Simulation summary

lacunar spinel GaV₄S₈ [F-43m, cubic]
functional: r²SCAN
remark: doubtful: the average over energy may be far from the value at the Fermi level itself, and can even change the other way
density of states within about 0.4 eV of the Fermi level: 0.264 states/eV per atom
spin polarisation near the Fermi level: -41.01 %

iron digermanide (FeGe₂) [Fmmm, orthorhombic], -1% biaxial strain in the (001) plane
functional: PBEsol
density of states within about 0.4 eV of the Fermi level: 0.496 states/eV per atom
largest spin moment on one atom: 1.211 μB
energy relative to the unstrained cell: 3.040 meV/atom
mean in-plane stress, positive in tension: -3.335 GPa
experimental value: unstrained FeGe2 (I4/mcm): ordered moment 1 μB (for Fe, 4.2 K, approximate)